Simulation summary

We ran r2SCAN on a substitutional strontium impurity at the gallium site in beta-gallium sesquioxide (C2/m) (on the Ga site with 6 O neighbours at a mean 2.00 Å, net spin 1 μB at charge 0 and 0 μB at charge -1) (remark: the same atoms are lower as another defect; from an extrapolated curve; such barriers missed their lab check, and real ones can be far lower) and found that its Marcus capture barrier (electron capture at charge 0) is 1.18 eV.

We ran HISS on a platinum interstitial defect in α-aluminum(III) oxide (net spin 1 μB at charge +1 and 0 μB at charge 0) (remark: other motions may carry the capture; one vibration describes it poorly; such barriers missed their lab check, and real ones can be far lower) and found that its Marcus capture barrier (electron capture at charge +1) is 0.80 eV.